Calculated properties

compound & symmetry & method & remark & result \\
\hline
As$_4$CrNi$_3$ & P2/m, #10 & r2SCAN & - & 46 component of the elastic stiffness tensor in Voigt notation -1.7 GPa \\
Ga$_5$Mg$_5$Pd$_2$ & C2/m, #12 & r2SCAN & - & 46 component of the elastic stiffness tensor in Voigt notation 15.8 GPa \\
Au$_3$NiY$_2$ & Pmm2, #25 & r2SCAN & elastically unstable & 11 component of the elastic stiffness tensor in Voigt notation 106 GPa; 12 component of the elastic stiffness tensor in Voigt notation 73.8 GPa; 13 component of the elastic stiffness tensor in Voigt notation 57.8 GPa; 22 component of the elastic stiffness tensor in Voigt notation 125 GPa; 23 component of the elastic stiffness tensor in Voigt notation 127 GPa; 33 component of the elastic stiffness tensor in Voigt notation 158 GPa \\
Ru$_2$Zr$_3$ & P4/mmm, #123 & r2SCAN & - & 11 component of the elastic stiffness tensor in Voigt notation 313 GPa; 12 component of the elastic stiffness tensor in Voigt notation 90.1 GPa; 13 component of the elastic stiffness tensor in Voigt notation 93.7 GPa; 33 component of the elastic stiffness tensor in Voigt notation 244 GPa; 44 component of the elastic stiffness tensor in Voigt notation 66.8 GPa; 66 component of the elastic stiffness tensor in Voigt notation 57.2 GPa \\
CuO$_6$SnTe & C2/c, #15 & r2SCAN & - & 46 component of the elastic stiffness tensor in Voigt notation 3.4 GPa \\
LaMg$_2$Ru & Cmcm, #63 & r2SCAN & - & 44 component of the elastic stiffness tensor in Voigt notation 25.2 GPa; 55 component of the elastic stiffness tensor in Voigt notation 34.3 GPa; 66 component of the elastic stiffness tensor in Voigt notation 20.1 GPa \\
In2Bi & P63/mmc & r2SCAN+rVV10 & - & 11 component of the elastic stiffness tensor in Voigt notation 57.6 GPa; 12 component of the elastic stiffness tensor in Voigt notation 48.1 GPa; 13 component of the elastic stiffness tensor in Voigt notation 27.8 GPa; 33 component of the elastic stiffness tensor in Voigt notation 80.0 GPa; 44 component of the elastic stiffness tensor in Voigt notation 15.6 GPa \\
CuHfInSe$_3$ & Cmcm, #63 & r2SCAN & - & 44 component of the elastic stiffness tensor in Voigt notation 8.3 GPa; 55 component of the elastic stiffness tensor in Voigt notation 28.2 GPa; 66 component of the elastic stiffness tensor in Voigt notation 22.0 GPa \\
BaCsLiO$_7$P$_2$ & P2$_1$/c, #14 & r2SCAN & - & 46 component of the elastic stiffness tensor in Voigt notation -1.3 GPa \\
Co$_6$CuY$_{12}$ & Im-3, #204 & r2SCAN & - & 11 component of the elastic stiffness tensor in Voigt notation 77.7 GPa; 12 component of the elastic stiffness tensor in Voigt notation 36.2 GPa; 44 component of the elastic stiffness tensor in Voigt notation 27.8 GPa \\
In$_4$La$_2$Sc$_3$ & P2$_1$/c, #14 & r2SCAN & - & 44 component of the elastic stiffness tensor in Voigt notation 34.2 GPa; 55 component of the elastic stiffness tensor in Voigt notation 43.7 GPa; 66 component of the elastic stiffness tensor in Voigt notation 46.3 GPa; 15 component of the elastic stiffness tensor in Voigt notation -8.8 GPa; 25 component of the elastic stiffness tensor in Voigt notation -2.2 GPa; 35 component of the elastic stiffness tensor in Voigt notation 1.3 GPa \\
MgNi$_2$Sb$_2$Ti & I-42d, #122 & r2SCAN & - & 11 component of the elastic stiffness tensor in Voigt notation 210 GPa; 12 component of the elastic stiffness tensor in Voigt notation 69.8 GPa; 13 component of the elastic stiffness tensor in Voigt notation 66.9 GPa; 33 component of the elastic stiffness tensor in Voigt notation 213 GPa; 44 component of the elastic stiffness tensor in Voigt notation 73.9 GPa; 66 component of the elastic stiffness tensor in Voigt notation 71.2 GPa \\
rock-salt VC & Fm-3m & r2SCAN & - & 11 component of the elastic stiffness tensor in Voigt notation 669 GPa; 12 component of the elastic stiffness tensor in Voigt notation 150 GPa; 44 component of the elastic stiffness tensor in Voigt notation 210 GPa \\
C$_6$H$_{11}$ClNO$_2$Rh & P-1, #2 & r2SCAN+rVV10 & - & 44 component of the elastic stiffness tensor in Voigt notation 3.1 GPa; 55 component of the elastic stiffness tensor in Voigt notation 1.4 GPa; 66 component of the elastic stiffness tensor in Voigt notation 7.8 GPa; 14 component of the elastic stiffness tensor in Voigt notation -0.4 GPa; 15 component of the elastic stiffness tensor in Voigt notation -0.6 GPa; 16 component of the elastic stiffness tensor in Voigt notation 2.1 GPa \\
C$_{12}$Rh$_5$Y$_8$ & C2/m, #12 & r2SCAN & - & 46 component of the elastic stiffness tensor in Voigt notation 9.2 GPa \\
CoO$_6$RuSr & P312, #149 & r2SCAN+U & - & 11 component of the elastic stiffness tensor in Voigt notation 233 GPa; 12 component of the elastic stiffness tensor in Voigt notation 123 GPa; 13 component of the elastic stiffness tensor in Voigt notation 59.3 GPa; 33 component of the elastic stiffness tensor in Voigt notation 112 GPa; 44 component of the elastic stiffness tensor in Voigt notation 39.0 GPa; 15 component of the elastic stiffness tensor in Voigt notation -18.7 GPa \\